According to vdW-DF3-opt2, BiIn2NaI6 (R3, No. 146) (remark: doubtful) has an electron effective mass of 0.77 electron masses.
At the DFT-r2SCAN level, GaLaOSeS (P21/m, No. 11) shows an electron effective mass of 0.83 electron masses.
At the MS2 level, GaLiSe2 (P3m1, No. 156) shows an electron effective mass of 0.13 electron masses.
At the DFT-PBEsol level, CuK4RbSb2 (R-3m, No. 166) shows an electron effective mass of 0.19 electron masses.
According to rev-vdW-DF2, HfSeH2 (R-3m, No. 166) has an electron effective mass of 0.45 electron masses.
At the DFT-r2SCAN level, AlIrMnTa (F-43m, No. 216) (remark: doubtful: the gap is so narrow that the bands may be inverted) shows an electron effective mass of 0.26 electron masses.
According to DFT-HSE06, ZrBaSiO5 (C2/c, No. 15) has an electron effective mass of 1.06 electron masses.
At the DFT-PBEsol level, RbGeP (R3m, No. 160) shows an electron effective mass of 0.33 electron masses.
According to DFT-r2SCAN, LuY2LaO6 (P3m1, No. 156) (remark: doubtful) has an electron effective mass of 1.74 electron masses.
According to DFT-HSE06, HgZn2S3 (I212121, No. 24) has an electron effective mass of 0.14 electron masses.
According to DFT (LDA), Ga2Al3PAs4 (Imm2, No. 44) (remark: doubtful) has an electron effective mass of 0.10 electron masses.
At the DFT-HSE06 level, YGaN2 (R3m) shows an electron effective mass of 0.21 electron masses.